Simulation summary

amorphous SiO2 with 4.1 OH per nm², Cl atom (in AlCl2; bonded to Al) of the adsorbed product of the step O-H* + AlCl3 → O-AlCl2* + HCl, coverage 0.69 per nm² by HSE06 ΔSCF on r2SCAN+rVV10 geometries (remark: not checked against measurements; one small patch, and a learned potential made the glass; the surface is metastable, as it has a lower form; the product may have lower forms) → Cl 2p3/2 binding energy shift relative to Cl bonded to Al in gas-phase AlCl3 -1.72 eV